{"formula": "the (110) surface of non-polar orthorhombic (Pbcn) Hf0.5Zr0.5O2", "case": "with water at a chemical potential of -1.0 eV from a free molecule's energy at 0 K, lowest termination found", "xc": "r2SCAN+rVV10", "remark": "not checked against measurements", "H2O surface density [H2O per nm²]": 5.1}